Sn4S3O3 in Cm, monoclinic
functional: rev-vdW-DF2
remark: doubtful: it includes the strain energy of another functional's geometry
energy of mixing from Sn2O3 and Sn2S3 in the C2/m structure: 76.61 meV/atom